Computed values

We ran PBEsol+SOC on MoNi3Co2 in P-6m2 and found that its calculated band gap is 0.00 eV. We ran HSE12 on tetragonal K2HgSiTe4 in I-42m and found that its calculated band gap is 1.81 eV. When tetragonal Li3PuO4 in I4/mmm is calculated with TM (remark: doubtful), the calculated band gap is 0.00 eV. We ran PBEsol on vacancy-ordered double perovskite rubidium hexachloroplatinate(IV) (biaxially strained by +0.5% in the (001) plane) and found that its calculated band gap is 1.80 eV.